When RbO4Cl (F-43m, No. 216) ((001) biaxial strain, ε = +2.4%) is calculated with GW (G0W0 from PBE), the calculated smallest direct gap is 8.374 eV.
We ran DFT-LDA on Ba2PbTiO6 (Pmm2, No. 25) (-3.6% [100] uniaxial strain) and found that its calculated smallest direct gap is 0.895 eV.
We ran HSE06@PBE on cubic CdS (F-43m, No. 216) and found that its calculated smallest direct gap is 2.034 eV. Measurements on CdS (F-43m) find a band gap of 2.5 eV (cubic, 298 K).
When Mg2CdZnO4 (P3m1, No. 156) (at 1.5 gigapascals) is calculated with GW (G0W0 from PBEsol), the calculated smallest direct gap is 2.182 eV.
We ran revPBE on Cs2NaYCl6 (Fm-3m) (at 0.5 GPa) and found that its calculated smallest direct gap is 5.176 eV.
We ran DFT (PBE) on ZnAl6SnN8 (Pm, No. 6) (-3% [010] uniaxial strain) and found that its calculated smallest direct gap is 2.093 eV.
We ran B3LYP on HgZn2SeTe2 (P3m1, No. 156) and found that its calculated smallest direct gap is 0.824 eV.
We ran HSE06@PBE on orthorhombic Ba2SiO4 (Pnma, No. 62) (at 1.5 gigapascals) and found that its calculated smallest direct gap is 6.704 eV.